Ca5MgSe6 (Cm) by r2SCANh (remark: doubtful: it includes the strain energy of another functional's geometry) -> ΔE_mix vs. F-43m MgSe and F-43m CaSe 14.09 meV per atom
CaMg7Se8 (F-43m) by PBEsol -> ΔE_mix vs. F-43m MgSe and F-43m CaSe 17.93 meV per atom, Voigt-Reuss-Hill Poisson ratio ν_VRH 0.381, aggregate compressional wave velocity VP 4.367 km/s, transverse sound velocity vt of the polycrystalline aggregate 1.918 km/s, Debye temperature ΘD from the average sound velocity 214.5 K